Simulation summary

crystal & symmetry & system & functional & remark & result \\
\hline
Sc₃InAlN₅ & Imm2 & - & PET-OMAD-S (machine-learned potential) & - & lowest optical-branch frequency at the BZ center (negative for an imaginary mode) -90.37 1/cm \\
Pd₂Ni & I4/mmm & +3% uniaxial strain along [001], other dimensions held & HSE & - & DOS near EF (about ±0.2 eV) 0.304 states/eV per atom; DOS spin polarization near EF -33.61 %; maximum local spin moment 1.380 μB; energy difference ΔE with respect to the unstrained lattice 7.973 meV per atom; axial stress under uniaxial loading (tensile positive) 6.078 GPa \\
YAu₂Si₂ & I4/mmm & +2.25% shear strain between [110] and [001] & PET-MAD-S 1.6 (machine-learned potential) & without LO-TO splitting & top zone-centre optical mode 490 1/cm \\
beta-MoB2 & R-3m & at 10 GPa & PBEsol+DMFT & - & largest screened d-shell local moment in the paramagnetic phase 0.062 μB; largest equal-time local magnetic moment of any d shell 1.715 μB; quasiparticle mass renormalisation 1.076 \\
LaCuAl₂Ga & I4mm & -3% biaxial strain in the (001) plane & r²SCAN & - & DOS near EF (about ±0.2 eV) 0.254 states/eV per atom; energy difference ΔE with respect to the unstrained lattice 14.51 meV per atom; half-trace of the in-plane stress tensor (compression negative) -4.096 GPa \\
LuScCu2O4 & P-3m1 & - & r²SCAN+D3(BJ) & - & cell volume per atom 13.5 Å³/atom \\
GaAl₂P₃ & I4̄m2 & +2% biaxial strain in the (001) plane & PET-MAD-S 1.6+D3(BJ) (machine-learned potential) & - & cell volume per atom 20.5 Å³/atom \\
TaMoGe2Si2 & Amm2 & - & TM & - & DOS near EF (about ±0.2 eV) 0.276 states/eV per atom \\